Simulation summary

Calculations on Ni3RhAl8 (Pm-3m) with MACE-MPA-0 (machine-learned potential) yield a transverse speed of sound in a polycrystal of 3.225 km/s and an elastic Debye temperature of 428.8 K.

With MACE-MPA-0 (machine-learned potential), we obtain for Ca4IrRh2PtSi4 (Pm) a transverse speed of sound in a polycrystal of 2.618 km/s and an elastic Debye temperature of 319.6 K.

With DFT-PBEsol, we obtain for Zn2SnGeW2O12 (P-3) a transverse speed of sound in a polycrystal of 3.434 km/s and an elastic Debye temperature of 519.0 K.

With DFT-PBEsol, we obtain for Cs2PdH2 (Pnnm) a transverse speed of sound in a polycrystal of 0.924 km/s and an elastic Debye temperature of 98.85 K.

Calculations on Rh3CoRu4 (P2/m) with SevenNet-0 (machine-learned potential) yield a transverse speed of sound in a polycrystal of 2.032 km/s and an elastic Debye temperature of 286.7 K.

Calculations on MgHgZn2SeS3 (Cm) with SevenNet-l3i5 (machine-learned potential) yield a transverse speed of sound in a polycrystal of 2.019 km/s and an elastic Debye temperature of 236.1 K.

With DFT-PBEsol, we obtain for ScIn3AlN5 (Imm2) a transverse speed of sound in a polycrystal of 3.091 km/s and an elastic Debye temperature of 428.1 K.

Calculations on Cd2Zn4STeSe4 (Cm) with PET-OMat-S (machine-learned potential) yield a transverse speed of sound in a polycrystal of 2.063 km/s and an elastic Debye temperature of 231.7 K.

With PET-OMat-S (machine-learned potential), we obtain for Rb3Tl3Cl2Br4 (Cm) a transverse speed of sound in a polycrystal of 1.238 km/s and an elastic Debye temperature of 121.1 K.

Calculations on NbV4Fe5 (P4/mmm) with DFT-PBEsol yield a transverse speed of sound in a polycrystal of 3.188 km/s and an elastic Debye temperature of 468.2 K.

Calculations on Ca3Cu7MgZn (R3m) with MACE-MPA-0 (machine-learned potential) yield a transverse speed of sound in a polycrystal of 2.152 km/s and an elastic Debye temperature of 276.6 K.

With PET-MAD-S 1.6 (machine-learned potential), we obtain for Sr3CaSc2Ag8Ge6 (Fmm2) a transverse speed of sound in a polycrystal of 2.008 km/s and an elastic Debye temperature of 238.9 K.

Calculations on In3Ga4P2As5 (Cm) with DFT-PBEsol yield a transverse speed of sound in a polycrystal of 2.654 km/s and an elastic Debye temperature of 304.0 K.

Calculations on Rb2Be8AsP5 (P2/m) with PET-MAD-S 1.6 (machine-learned potential) yield a transverse speed of sound in a polycrystal of 4.186 km/s and an elastic Debye temperature of 539.8 K.

Calculations on Hf2NbIr9 (P-3m1) with SevenNet-0 (machine-learned potential) yield a transverse speed of sound in a polycrystal of 1.759 km/s and an elastic Debye temperature of 238.1 K.

Calculations on W4NbMoGe4Si8 (Amm2) with SevenNet-0 (machine-learned potential) yield a transverse speed of sound in a polycrystal of 2.502 km/s and an elastic Debye temperature of 343.9 K.

Calculations on Ca2Al2SiGeO8F2 (C2) with DFT (r2SCAN) yield a transverse speed of sound in a polycrystal of 4.414 km/s and an elastic Debye temperature of 655.7 K.

Calculations on RuNi2Pt3 (Amm2) with SevenNet-0 (machine-learned potential) yield a transverse speed of sound in a polycrystal of 1.822 km/s and an elastic Debye temperature of 254.9 K.

Calculations on W2Au10Zn3Pd (Amm2) with MACE-MPA-0 (machine-learned potential) yield a transverse speed of sound in a polycrystal of 1.218 km/s and an elastic Debye temperature of 160.1 K.

With SevenNet-l3i5 (machine-learned potential), we obtain for BaSrNi4Zn6 (Amm2) a transverse speed of sound in a polycrystal of 1.896 km/s and an elastic Debye temperature of 242.9 K.

Calculations on Hg2Zn6S6TeSe (Pm) with Stillinger-Weber (force field) yield a transverse speed of sound in a polycrystal of 2.216 km/s and an elastic Debye temperature of 263.6 K.

Calculations on La4PtNi3 (Pmm2) with DFT-PBEsol yield a transverse speed of sound in a polycrystal of 1.479 km/s and an elastic Debye temperature of 176.2 K.

Calculations on Ba2Mg6SiGe2 (Amm2) with SevenNet-l3i5 (machine-learned potential) yield a transverse speed of sound in a polycrystal of 2.295 km/s and an elastic Debye temperature of 254.6 K.

With DFT-PBEsol, we obtain for Fe7Ni2 (P-3m1) a transverse speed of sound in a polycrystal of 3.090 km/s and an elastic Debye temperature of 461.7 K.